DFT results

Q: What does HSE06 hybrid DFT give for PtCu₆ in P-1?
A: The N(E) within ~0.4 eV of E_F is 0.239 states/eV per atom.

Q: What does DFT-LDA give for Ta₃Cr (110) in P4/mmm (8.9 Å film) (remark: doubtful: it includes the strain energy of another functional's geometry)?
A: The γ_surf is 2.73 J/m2.

Q: What does SevenNet-0+D3(BJ) (machine-learned potential) give for La4N2O3 in C2/m?
A: The incompressibility is 81 GPa.

Task: estimate the DFT (PBEsol) result for MnNi3Ga2 in P-3m1.
Answer: enthalpy of formation -0.33 eV per atom

Q: What does r²SCAN+SOC give for BaInP (100) in Pnma (7.6 Å film)?
A: The workfunction is 3.23 eV.

Q: What does r²SCAN+rVV10 give for MgHf₂Ir₃ in P4/mmm?
A: The enthalpy of formation is -0.86 eV per atom.

Q: What does r2SCAN meta-GGA give for cobalt substituting for copper (CoCu) (site 2 of 3) in Ca₂Cu₄AlGe₃ in C222 (1 in 12)?
A: The length of lattice vector a is 5.714 Å, the b-axis length is 5.716 Å, the lattice parameter c is 10.43 Å, the average of the 4 shortest interatomic distances from the doping site is 2.371 Å and the ΔV/V (per-atom volumes) is -0.295 %.

Task: estimate the r2SCAN meta-GGA result for IrNi3Si4 in R3.
Answer: N(E) within ~0.4 eV of E_F 0.266 states/eV per atom

Q: What does SevenNet-0 (machine-learned potential) give for Ni₆In₂N (111) in Fm-3m (8.7 Å film)?
A: The γ_surf is 0.83 J/m2.

Q: What does DFT (PBEsol) give for Sr₃Au₂In₇ (100) in C2/m (5.0 Å film)?
A: The workfunction is 3.60 eV.

Task: estimate the r²SCAN+D3(BJ) result for the neutral calcium vacancy (VCa) in CaYRhPd in F-43m (32-atom cell).
Answer: N(E) within ~0.4 eV of E_F 0.444 states/eV per atom

Q: What does DFT (PBEsol) give for Zn₃Se₂Te in P31m?
A: The mean atomic volume is 24.2 A^3/atom.